Computed values

Crystal & Symmetry & Theory & Average DOS within approximately ±0.2 eV of the Fermi level [states/eV per atom] & Mean carrier speed at the Fermi energy [10⁵ m/s] \\
\hline
TiTaSi2 & Immm & OFR2 & 0.441 & 5.770 \\